AlTiSiN (P6$_3$mc), (11-20)-oriented surface, 5.7 Å thin film by r2SCAN (remark: doubtful: a label or description may not fit the structure that was computed) -> slab thickness d between the centres of the outermost atoms 4.886 Å
YbPb$_3$ (Pm-3m), (1 1 1)-oriented surface, 5.6 Å thin film by r2SCAN -> slab thickness d between the centres of the outermost atoms 2.829 Å
Eu$_2$H$_3$Br (P-3m1), (11-20)-oriented surface, 5.9 Å thin film by PBEsol -> slab thickness d between the centres of the outermost atoms 4.159 Å, shortest nearest-neighbor distance 2.155 Å
BaSr$_3$Pd (Cmc2$_1$), (1 1 0)-oriented surface, 14.8 Å thin film by PBEsol (remark: doubtful: the cells may differ in a second way, such as a distortion that only some of them made, so their differences needn't come from the stated change) -> slab thickness d between the centres of the outermost atoms 13.13 Å
IrAu$_2$Zn$_5$ (I4/mmm), (1 0 0)-oriented surface, 4.0 Å thin film by r2SCAN (remark: doubtful: the cells may differ in a second way, such as a distortion that only some of them made, so their differences needn't come from the stated change) -> slab thickness d between the centres of the outermost atoms 2.884 Å
Cs$_2$CdAsH (P2$_1$/m), (1 0 0)-oriented surface, 14.5 Å thin film by r2SCAN -> slab thickness d between the centres of the outermost atoms 11.90 Å, shortest nearest-neighbor distance 1.878 Å
SrAc$_2$S$_2$H$_4$ (I4/mmm), (1 0 0)-oriented surface, 6.2 Å thin film by HSE06 -> slab thickness d between the centres of the outermost atoms 5.290 Å, shortest nearest-neighbor distance 2.424 Å
AcOH (F-43m), (1 1 0)-oriented surface, 8.3 Å thin film by HSE06 -> slab thickness d between the centres of the outermost atoms 6.748 Å, shortest nearest-neighbor distance 2.377 Å